Calculated properties

PBE gives HZO (HfZrO4) (#88) an E_f of -3.45 eV per atom. revPBE predicts that Mo3NbTaTi (#35) (remark: doubtful: it includes the strain energy of another functional's geometry) has an E_f of -0.03 eV per atom. LDA gives Li6NBr3 (#87) (initial space group Cm) an E_f of -1.32 eV per atom. PBE gives TaWC2 (Imm2) (remark: doubtful: it includes the strain energy of another functional's geometry) an E_f of -0.21 eV per atom. PBE gives Cu2SnO3 (Cc) an E_f of -0.77 eV per atom. PW91 gives PtRuCs4F12 (#164) (remark: doubtful: it includes the strain energy of another functional's geometry) an E_f of -2.46 eV per atom. PET-OMat-S (machine-learned potential) gives Cr2MoNbN2 (#99) an E_f of -0.48 eV per atom. PBEsol gives Mo3W4 (#12) an E_f of 0.00 eV per atom. PBE predicts that ZrAl2BaO6 (#155) (remark: doubtful: it includes the strain energy of another functional's geometry) has an E_f of -2.94 eV per atom. MACE-MPA-0 (machine-learned potential) gives VTaP2 (#44) an E_f of -0.83 eV per atom. PBEsol gives Sn4S5Se2Te (#8) an E_f of -0.35 eV per atom. PBEsol gives VO2 (Fm-3m) (remark: doubtful: it includes the strain energy of another functional's geometry) an E_f of -2.16 eV per atom. When VO2 (II) is measured, the formation enthalpy is -721 kJ/mol, or -2.49 eV/atom (298 K). PET-OMat-S+D3(BJ) (machine-learned potential) gives Ag3SbSe3 (#161) an E_f of -0.10 eV per atom. PBE predicts that TaOS (#31) (remark: doubtful: it includes the strain energy of another functional's geometry) has an E_f of -1.59 eV per atom. PBEsol gives Nb2ZrHfN4 (#25) an E_f of -1.61 eV per atom. r²SCAN+D4 gives GaInSSe (#6) (remark: doubtful: it includes the strain energy of another functional's geometry) an E_f of -0.70 eV per atom.